Computed values

With r²SCAN+rVV10, we obtain for Rb3La3ZrTe8 (R-3m, no. 166) an energy of formation of -1.56 eV/atom. With r2SCAN, we obtain for Ca3RhCu3 (C2/m, no. 12) an energy of formation of -0.16 eV/atom. Calculations on Sc4ZrAl (Cmmm, no. 65) with r2SCAN yield an energy of formation of -0.13 eV/atom. With r²SCAN+U, we obtain for CoFe3V2(PO4)6 (P1, no. 1) an energy of formation of -2.24 eV/atom. Calculations on Cs3NaPu2O9 (P-3m1, no. 164) with r2SCAN yield an energy of formation of -2.25 eV/atom. With r2SCAN, we obtain for KNa3In9 (Cmce, no. 64) an energy of formation of -0.27 eV/atom. With r2SCAN, we obtain for Pd7Ag4Au (P-1, no. 2) an energy of formation of -0.06 eV/atom. With r²SCAN+rVV10, we obtain for In2PoS4 (I4/m, no. 87) an energy of formation of -0.54 eV/atom.